ZrIn₂BaCl₈ (P2/m) by r²SCAN+rVV10 shifted to the HSE06 gap → onset of direct absorption at 1 per μm 2.94 eV, calculated onset above band gap 0.29 eV, onset of direct absorption at 10 per μm 3.02 eV, direct absorption at 589 nm 0.00 per μm, efficiency of an ideal solar cell 0.5 μm thick by direct absorption 5.1 %
(NH4)2Nd2(CO3)(C2O4)3·2H2O (P-1) by r²SCAN+rVV10 → hole mass (along [01−1]) 1.7 m_e, hole mass (at 21° from [1−10]) 9.2 m_e
Zr₆FeCl₁₄ (Cmce) by r²SCAN+rVV10 shifted to the HSE06 gap → refractive index at 589 nm (along a) 2.59, refractive index at 589 nm (along b) 2.52, refractive index at 589 nm (along c) 2.57
AlPd₂Sc₃ (P4/mmm) by r²SCAN → field gradient Vzz (Pd) -0.85 ×10²¹ V/m², field gradient's asymmetry (Pd) 0.00, quadrupole coupling size (Pd) 13.5 MHz, highest NQR line (Pd) 4.06 MHz, field gradient Vzz (Al) -0.73 ×10²¹ V/m², field gradient's asymmetry (Al) 0.00